Calculated properties

hexagonal GaN, Ir_Ga, at the chemical-potential limit giving the lowest formation energy, Δμ(Ir) = -0.98 eV, Δμ(Ga) = -0.27 eV (elemental references) by r2SCAN with HSE06 band edges (remark: not checked against measurements) => defect formation energy ΔHD,q (q = +2, EF = EV) 3.02 eV, defect formation energy ΔHD,q (q = +1, EF = EV) 4.46 eV, defect formation energy ΔHD,q (q = 0, EF = EV) 6.49 eV, defect formation energy ΔHD,q (q = -1, EF = EV) 9.13 eV, defect formation energy ΔHD,q (q = -2, EF = EV) 12.79 eV, defect formation energy at mid-gap 6.07 eV
single N-for-O substitution in an amorphous oxide with cation composition In:Ga:Zn = 4:1:1, O site originally coordinated by Ga (1.98 Å) and three In (2.11, 2.23 and 2.43 Å) by HSE06 (relaxed in HSE06) (remark: a learned potential made the glass; not checked against measurements, and a related check on crystals missed; one site in one model) => effective correlation energy U_eff -0.18 eV
CH3O on F-precovered Mo(110) (10.7 F/nm²), 1.12 nm² of surface per periodic cell by RPBE//rev-vdW-DF2 (remark: the same calculation in rev-vdW-DF2 missed its lab check on clean surfaces; the layer has a lower arrangement that the search missed) => E_form (ref. CH4(g), H2O(g), H2(g)) 0.44 eV, adsorption energy penalty vs. the clean surface (positive = weaker binding) 0.13 eV
adsorbed N2 on a hydroxylated monoclinic HfO2(-111) slab with 2.3 terminal OH, 2.3 bridging OH and 2.3 H2O per square nanometre, adsorbed without dissociation, 0.76/nm² by ωB97M-V//r2SCAN+rVV10 (remark: not checked against measurements) => adsorption energy (negative if bound) -0.27 eV
transition structure for formation of SiHCl3 and Al(CH3)2Cl via gas-phase ligand exchange of SiCl4 with AlH(CH3)2, singlet PES, step 1/2 by ωB97X-D3(BJ) => Al-Cl bond distance (bond that forms during the reaction) 2.49 angstrom, Mayer bond order of the Al–Cl bond formed in the reaction 0.34
gaseous ZrF(NH2), name: amidofluorozirconium by CCSD(T)//ωB97X-D3(BJ) (remark: not checked against measurements) => first VDE of the corresponding monoanion 0.95 eV
gas-phase reaction e + SiHFBr2 → SiHFBr + Br⁺ + 2e by B2GP-PLYP-D3(BJ)//ωB97X-D3(BJ) (remark: not checked against measurements) => thermochemical threshold Eth(0 K) 15.67 eV
P-3m1 Pt2Al3(01-12) with one adsorbed N atom per cell, 151 Å² surface cell by DFT-r2SCAN (remark: not checked against measurements) => fraction of reflected electrons with conserved in-plane wavevector 0.68, fraction of electrons reflected into a different band 0.51